Computed values

Formula & System & Method & Remark & ¹¹⁵In NMR quadrupolar coupling parameter C_Q [MHz] \\
\hline
a-InGaZnO$_4$ (low density, 4.75 g/cc) & In atom (bonded to 5 O at 2.12 to 2.31 Å), melt-quench model no. 4, without defects & r2SCAN with semicore states & such values missed their lab check, which had only other elements; a learned potential made the glass & -198 \\